Computed values

AgCuNi2O4 in #187 | SCAN+rVV10 | net magnetization 0.25 μ_B/atom
WC-type molybdenum mononitride in #187, +2.4% shear strain between [11-20] and [0001] | HSE06 (remark: without LO-TO splitting) | maximum zone-center phonon frequency (no LO-TO splitting) 548 cm⁻¹
AlB3N4 in P-4m2 | r²SCAN (remark: without LO-TO splitting) | maximum zone-center phonon frequency (no LO-TO splitting) 1183 cm⁻¹
BeSb4Si2Zn in #82 | optB88-vdW | m_h* (harmonic average over directions) 0.124 m0
TiCu4Al3 in I4/mmm | HSE06 (remark: doubtful: it relaxed to a cell whose proportions differ from the given one's by over 8%) | frequency of the lowest Γ-point optical mode (negative values denote imaginary frequencies) 94.47 cm⁻¹
Ga2N4ZnZr in #82 | HSE06 | calculated energy band gap 3.67 eV
GaNaS2 in #164 | HSE12 | calculated direct gap E_g,dir 3.294 eV
S2Se4SnZr2 in #156 | HSE06+D3(BJ) | calculated direct gap E_g,dir 1.651 eV
silver plumbite (Ag2PbO2) in #15, -2.4% biaxial strain in the (010) plane | r²SCAN+rVV10 | E(ε) − E(0) 6.015 meV per atom | mean in-plane stress (negative in compression) -2.381 GPa
MoN3Sc in #40, +4.5% biaxial strain in the (100) plane | optB88-vdW | calculated energy band gap 0.98 eV
CuGeP2 in I-42d | PET-OMAD-S (machine-learned potential) | K_0 91 GPa
Al3FeMn2 in #123, +2.25% shear strain between [001] and [110] | PBEsol | density of states within about 0.2 eV of the Fermi energy 0.729 states/eV per atom | spin polarisation in the vicinity of the Fermi level -44.68 % | largest local spin magnetic moment μ_spin 2.046 μ_B | E(ε) − E(0) 2.721 meV per atom | τ_shear 3.182 GPa